Crystal, Space group, Case, Method, Remark, Result
HfO2, Pca21, "Ti on Hf's site next to a vacancy of O, charge +1, spin 1/2, on the O site with 4 Hf at a mean 2.18 Å, about C1 symmetry, nucleus: O with 3 Hf at 2.09 to 2.32 Å and 1 Ti at 2.23 Å, 2.23 Å from the atom with the most spin", r2SCAN on HSE06 geometries, the electron may be partly the host's own; in a test radical the isotropic part was over 25% off the all-electron value, "a_iso(¹⁷O) -5.20 MHz; axial component of the ¹⁷O hyperfine tensor, (A∥ − A_iso)/2 -2.26 MHz"
rutile GeO2, P42/mnm, "As on Ge's site next to interstitial H, charge +1, spin 1/2, about C1 symmetry, nucleus: O with 2 Ge at 1.87 to 1.92 Å and 1 As at 1.95 Å, 1.95 Å from the atom with the most spin", PBEsol on HSE06 geometries, this charge is never the stable one, "a_iso(¹⁷O) -98.9 MHz; axial component of the ¹⁷O hyperfine tensor, (A∥ − A_iso)/2 -16.9 MHz; oxygen-17 quadrupole coupling constant (QCC) 8.45 MHz; N↑ − N↓ in the atom's Voronoi cell 0.108 electrons"
cubic Y₂O₃, -, "Ca_Y, charge 0, spin 1/2, on the Y site with 6 O at a mean 2.28 Å, about C1 symmetry, nucleus: O with 4 Y at 2.27 to 2.35 Å, 2.82 Å from the atom with the most spin", PBEsol on HSE06 geometries, "a lower, rearranged state exists", "a_iso(¹⁷O) -5.25 MHz; axial component of the ¹⁷O hyperfine tensor, (A∥ − A_iso)/2 -15.5 MHz; oxygen-17 quadrupole coupling constant (QCC) -1.86 MHz; N↑ − N↓ in the atom's Voronoi cell 0.103 electrons"
anatase TiO2, I41/amd, "Ni on Ti's site, charge -2, spin 1, about D2d symmetry, nucleus: O with 2 Ti at 1.86 to 1.87 Å and 1 Ni at 2.09 Å, 2.09 Å from the atom with the most spin, mean of 2 alike", PBEsol on HSE06 geometries, -, "a_iso(¹⁷O) -18.6 MHz; axial component of the ¹⁷O hyperfine tensor, (A∥ − A_iso)/2 -6.28 MHz; oxygen-17 quadrupole coupling constant (QCC) 1.47 MHz; N↑ − N↓ in the atom's Voronoi cell 0.073 electrons"